crystal & system & functional & remark & result \\
\hline
wurtzite AlN doped with 50% Sc on the cation sites & (0001) film at -2% biaxial strain, one quasi-random Al24Sc24N48 cell, uniform polarization reversal through the layered hexagonal structure & r2SCAN+rVV10 & - & transition-state cell volume normalised by the number of cation sites 21.61 Å^3; c/a at the transition state 1.368; calculated Eg (at the transition state) 1.3 eV \\
tetragonal (P42/nmc) ZrO2 co-doped with 6.25 at.% La and 3.12 at.% Mo (cation basis) & stress-free, one quasi-random Zr29La2MoO64 cell & r2SCAN+rVV10 & - & volume per cation 34.31 Å^3 \\
polar orthorhombic (Pca21) Hf0.5Zr0.5O2 with Ga on 6.25% of the cation sites and Ta on 6.25% of the cation sites & stress-free, one quasi-random Hf14Zr14Ga2Ta2O64 cell & r2SCAN+rVV10 & - & volume per cation 33.19 Å^3; mean polar displacement of the anions from their fluorite sites 0.264 Å \\
layered hexagonal (held flat) GaN with Ti on 12.5% of the cation sites and compensating vacancies on 4.17% of the cation sites & stress-free, one quasi-random Ga40Ti6N48 cell & r2SCAN+rVV10 & - & volume per cation 22.04 Å^3; c-to-a ratio 1.387 \\
Al-doped tetragonal (P42/nmc) ZrO2 with Al on 6.25% of cation sites and compensating vacancies on 1.56% of O sites & clamped to the polar phase's (111) plane at +1% biaxial strain, in its own lowest orientation, one quasi-random Zr30Al2O63 cell & r2SCAN+rVV10 & - & volume per cation 33.66 Å^3; in-plane film stress, averaged over the two in-plane directions (tensile > 0) 2.4 GPa \\
polar orthorhombic (Pca21) HfO2 with B on 12.5% of the cation sites and compensating vacancies on 3.12% of the O sites & stress-free, one quasi-random Hf28B4O62 cell, uniform polarization reversal through the tetragonal structure & r2SCAN+rVV10 & the tetragonal structure is no minimum here, so the path may pass by others & transition-state cell volume normalised by the number of cation sites 33.05 Å^3; calculated Eg (at the transition state) 4.6 eV \\
Al-doped tetragonal (P42/nmc) Hf0.5Zr0.5O2 with Al on 6.25% of cation sites and compensating vacancies on 1.56% of O sites & clamped to the polar phase's (111) plane at +3% biaxial strain, in its own lowest orientation, one quasi-random Hf15Zr15Al2O63 cell & r2SCAN+rVV10 & the tetragonal cell is distorted, and is tetragonal only on average & volume per cation 33.86 Å^3; in-plane film stress, averaged over the two in-plane directions (tensile > 0) 3.3 GPa \\
antipolar orthorhombic (Pbca) Hf0.5Zr0.5O2 with Y on 3.12% of the cation sites, Sc on 3.12% of the cation sites and compensating vacancies on 1.56% of the O sites & stress-free, one quasi-random Hf15Zr15YScO63 cell & r2SCAN+rVV10 & - & volume per cation 33.48 Å^3 \\